Simulation summary

Within r2SCAN, cubic YCu<sub>4</sub>In in F-43m is found to have a bulk modulus B of 116 GPa.

Within PBEsol, monoclinic NbCo<sub>2</sub>B in P2<sub>1</sub>/c (wavelength: 920, thickness: 10) is found to have a spectrally averaged (400–700 nm) volume-normalised absorption of a small nanosphere in water of 9.3 μm² per μm³, a spectrally averaged (700–1350 nm) volume-normalised absorption of a small nanosphere in water of 3.28 μm² per μm³ and an avg. imaginary dielectric constant from band-to-band transitions (800–2500 nm) of 46.1.

Within r2SCAN, at 300 K with vibrations, trigonal Co<sub>7</sub>Ni<sub>2</sub> in P-31m is found to have a mean atomic volume at T = 300 K (r²SCAN, lattice vibrations included) of 10.81 Å³ per atom.

orthorhombic RbMoSbO<sub>6</sub> in Ima2 was studied in HSE06, where its calculated bandgap energy equals 3.9 eV.

La2Hf2O5S2 in I4/mmm was studied in r2SCAN, where its r2SCAN electronic dielectric constant equals 4.85.

orthorhombic Mn<sub>3</sub>Pd<sub>7</sub> in Cmmm was studied in r2SCAN+rVV10, where its second-largest principal plasma energy ħω_p as a fraction of the largest equals 0.93, its integrated solar absorptance A<sub>sol</sub> of an optically flat surface equals 37 %, its luminous transmittance in daylight (10 nm film) equals 18 %, its plasmonic figure of merit −ε′/ε″ at 633 nm equals 0.04, its spectral reflectance at 633 nm equals 58 % and its difference in %R between polarizations (λ = 633 nm) equals 3 points.

Within HSE06, orthorhombic BaPdS<sub>2</sub> in Cmcm is found to have a calculated bandgap energy of 1.2 eV.

Within r2SCAN, monoclinic MgAg<sub>3</sub>Ga in P2<sub>1</sub>/c is found to have a bulk modulus B of 83 GPa.

Within r2SCAN+rVV10, the (001) surface of HfCu in Cmcm is found to have a work function φ of 4.1 eV.

Within Boltzmann equation in r2SCAN, monoclinic BaCrTeO<sub>6</sub> in C2 is found to have a coherence fraction κ<sub>C</sub>/(κ<sub>P</sub> + κ<sub>C</sub>) at 300 K from r2SCAN BTE calculations of 8.29 % and an average relative linewidth ⟨Γ/ω⟩ at 300 K from the r2SCAN phonon Boltzmann equation of 2.96 %.

The (101) facet of tetragonal Sc<sub>2</sub>PdIn<sub>8</sub> in P4/mmm was studied in r2SCAN, where its work function φ equals 4.0 eV.

Within Boltzmann equation in r2SCAN, with Zn's mass set to 9, chalcopyrite ZnSiP2 in I-42d (temperature: 300, mass of: Zn, mass: 9.0) is found to have an average lattice thermal conductivity at 300 K (BTE, r2SCAN) with the atomic mass of one element changed of 89.43 W m-1 K-1, a r2SCAN Boltzmann-transport lattice thermal conductivity κ<sub>l</sub> along the best-conducting direction at 300 K after mass substitution on one element of 93.87 W m-1 K-1, a lattice thermal conductivity along the least conductive direction at 300 K (BTE, r2SCAN, one element's atomic mass modified) of 87.21 W m-1 K-1, a lattice thermal conductivity anisotropy κ<sub>max</sub>/κ<sub>min</sub> at 300 K with one element's mass changed (BTE, r2SCAN) of 1.08, an isotopically pure average lattice thermal conductivity at 300 K (r2SCAN, BTE, one element's mass changed) of 91.09 W m-1 K-1 and a mean relative phonon linewidth at 300 K (BTE, r2SCAN, one element's mass changed) of 0.32 %.